Simulation summary

| Compound | Symmetry | Case | measured | Theory | Remark | Result |
|---|---|---|---|---|---|---|
| YB6 | Pm-3m | Hf substituting for Y, 1 in 8 | - | PBEsol | - | ΔE_sub 3.60 eV |
| zinc-blende ZnS | - | - | band gap = 3.8 eV (cubic, single crystal) | r²SCAN | - | calculated energy band gap 2.80 eV |
| anti-Ruddlesden-Popper Sr4Sb2O | - | - | - | HSE06@PBE | - | calculated minimum vertical band gap 1.749 eV |
| In4P3N | P-43m | - | - | PBE+D3(BJ) | doubtful: it includes the strain energy of another functional's geometry | mixing energy relative to InP and InN in the F-43m structure 92.56 meV/atom |